Computed values

HSE06 ΔSCF on r2SCAN geometries gives an O atom (of a hydroxyl; neighbours In at 2.13 Å (which has 5 O), In at 2.17 Å (6 O); H at 0.985 Å; 0.98 Å from the defect) at an O vacancy holding two H (charge 0; as one H on metal and a hydroxyl; the missing O was bonded to 3 In; nearest metals In at 2.0 Å, In at 2.1 Å, In at 2.3 Å, Zn at 3.0 Å and Zn at 3.2 Å) in a-InGaZnO<sub>4</sub> (remark: a learned potential made the glass; it may ionize in a larger cell; includes a lasting rearrangement of the glass) a core-electron binding energy shift ΔCEBE of O 1s from the O mean in the defect-free film of 1.10 eV.